Calculated properties

When the initial uptake of MoF6 with no inhibitor on bare Mo(110) versus hydroxylated wurtzite ZnO(0001), with 5.6 bridging OH per nm² (precursor supplied at 10 Pa) is calculated with transition-state theory on r2SCAN+rVV10 (no better than guessing on published processes) (remark: this method missed its lab check on sticking probabilities; first steps on ideal surfaces, not a film's selectivity; this approach missed its lab check on selectivity; uptake on Mo(110) may be too high; uptake on ZnO may be too high), the decadic logarithm of the uptake rate ratio r(Mo(110))/r(ZnO) at 250 °C is 0.0, the decadic logarithm of the uptake rate ratio r(Mo(110))/r(ZnO) at 400 °C is 0.0 and the decadic logarithm of the uptake rate ratio r(Mo(110))/r(ZnO) at 550 °C is 0.0.